In3AlN4 (Pm), uniaxial [100] strain of -2% by DFT-r2SCAN -> lattice constant a 5.446 Å, b lattice parameter 3.436 Å, unit cell dimension c 6.007 Å, mass per unit volume 6.315 g/cm3, ⟨dNN⟩ 2.016 Å, shortest In–neighbor distance in the first coordination shell 2.114 Å